DFT results

Crystal & Space group & System & Functional & Remark & Result \\
\hline
hafnium copper germanide (HfCuGe) & P6$_{3}$mc & fixed HfCuSn cell & WC & - & mean density of states in a window of roughly ±0.2 eV centred on E$_{F}$ 0.381 states/eV per atom \\
yttrium zinc silicide (Y$_{4}$ZnSi$_{3}$) & P4/mmm & fixed Y$_{4}$ZnGa$_{3}$ cell & DFT (PBEsol) & - & mean density of states in a window of roughly ±0.2 eV centred on E$_{F}$ 0.784 states/eV per atom \\
MgNiCuZn & F-43m & at 2.5 GPa & WC & - & mean density of states in a window of roughly ±0.2 eV centred on E$_{F}$ 0.405 states/eV per atom; average electron speed at the Fermi level 8.026 10⁵ m/s \\
B2 GaCo & - & P = 6 GPa & DFT (PBEsol) & - & mean density of states in a window of roughly ±0.2 eV centred on E$_{F}$ 0.677 states/eV per atom; average electron speed at the Fermi level 2.740 10⁵ m/s; shear modulus (VRH average) 84.04 GPa; aggregate Young's modulus Y (VRH) 224.8 GPa; stiffness matrix element C11 283.0 GPa; stiffness matrix element C12 203.5 GPa \\
Au-Ag-In compound Au$_{4}$AgIn & C2/m & -1.6% [001] uniaxial strain & DFT (LDA) & - & mean density of states in a window of roughly ±0.2 eV centred on E$_{F}$ 0.284 states/eV per atom; strain energy per atom 0.894 meV atom⁻¹; uniaxial stress σ (positive in tension) -0.984 GPa \\
Al$_{3}$GaN$_{3}$As & Pm & +0.8% [100] uniaxial strain & DFT (r2SCAN) & - & mean density of states in a window of roughly ±0.2 eV centred on E$_{F}$ 0.047 states/eV per atom; strain energy per atom 0.666 meV atom⁻¹; uniaxial stress σ (positive in tension) 2.019 GPa \\
Mg-Co-Al compound MgCo$_{3}$Al$_{2}$ & P4/mmm & - & AM05 & - & mean density of states in a window of roughly ±0.2 eV centred on E$_{F}$ 0.489 states/eV per atom \\
Ta-Cu-Au compound Ta$_{4}$CuAu$_{2}$ & Cmmm & - & SOGGA & - & mean density of states in a window of roughly ±0.2 eV centred on E$_{F}$ 0.743 states/eV per atom \\
ZrCuSiAs-type CuCeOSe & P4/nmm & fixed CeCuOTe cell & DFT (PBEsol) & - & mean density of states in a window of roughly ±0.2 eV centred on E$_{F}$ 1.828 states/eV per atom; spin polarization around the Fermi energy 99.91 %; largest on-site spin moment 0.870 Bohr magnetons \\
barium iridium oxide (Ba$_{2}$IrO$_{4}$) & I4/mmm & +3.6% shear deformation between [100] and [001] & LAK & - & mean density of states in a window of roughly ±0.2 eV centred on E$_{F}$ 0.506 states/eV per atom \\
V-Ru-Zn compound VRu$_{2}$Zn & P4/mmm & -1% [110] uniaxial strain & vdW-DF-cx & - & mean density of states in a window of roughly ±0.2 eV centred on E$_{F}$ 0.678 states/eV per atom; average electron speed at the Fermi level 3.560 10⁵ m/s; strain energy per atom 1.211 meV atom⁻¹; uniaxial stress σ (positive in tension) -2.805 GPa \\
titanium manganese sulfide (TiMn$_{2}$S$_{6}$) & P-3m1 & - & DFT (LDA) & - & mean density of states in a window of roughly ±0.2 eV centred on E$_{F}$ 0.421 states/eV per atom; spin polarization around the Fermi energy -20.12 %; largest on-site spin moment 2.763 Bohr magnetons \\
AuSn2 & Pnnm & +4.5% biaxial strain in the (010) plane & DFT (r2SCAN) & - & mean density of states in a window of roughly ±0.2 eV centred on E$_{F}$ 0.420 states/eV per atom; ⟨σ$_{∥}$⟩ (tension positive) 0.559 GPa \\
ZrPd3Au2 & Cmmm & -2% biaxial strain in the (001) plane & LAK & - & mean density of states in a window of roughly ±0.2 eV centred on E$_{F}$ 0.341 states/eV per atom \\
V-Rh-Zn compound VRhZn & P4/nmm & biaxial ε$_{∥}$ = -1%, (001) plane & optB88-vdW & doubtful: the average over energy may be far from the value at the Fermi level itself, and can even change the other way & mean density of states in a window of roughly ±0.2 eV centred on E$_{F}$ 0.667 states/eV per atom \\
Zn-In compound ZnIn$_{2}$ & Cmmm & fixed MgIn$_{2}$ cell & optB88-vdW & - & mean density of states in a window of roughly ±0.2 eV centred on E$_{F}$ 0.443 states/eV per atom \\